DFT results

CoCl2* + H* → CoCl* + HCl* reaction on Co/Si-terminated CoSi(100) predosed to 15.4 H per nm², 1.17 nm² of surface per periodic cell | optB88-vdW//rev-vdW-DF2 (remark: the same calculation in rev-vdW-DF2 missed its lab check on clean surfaces' barriers; no saddle, and the path may rise further) | proposed-path barrier height with the reactants adsorbed far apart as the zero of energy 1.46 eV
reaction Al(C2H5)3Cl* + RuCl3* → Al(C2H5)2Cl* + Ru(C2H5)Cl3* on the Al/Ru-terminated RuAl(110) surface | r2SCAN+rVV10//rev-vdW-DF2 (remark: the same calculation in rev-vdW-DF2 missed its lab check; a bond is so stretched that an adsorbate may be little more than its pieces; the barrier may be far too high, as the path may not begin at the reactant's lowest pose; no saddle, as the path falls straight to the products; the slab's lower magnetic state isn't used) | proposed-path barrier height with the reactants adsorbed far apart as the zero of energy 0.33 eV
elementary step H2O* + F* → HF* + OH* on Rh(100) | r2SCAN+rVV10//rev-vdW-DF2 (remark: the same calculation in rev-vdW-DF2 missed its lab check; a lower minimum lies just before the saddle; no saddle was found on the path) | proposed-path barrier height with the reactants adsorbed far apart as the zero of energy 0.24 eV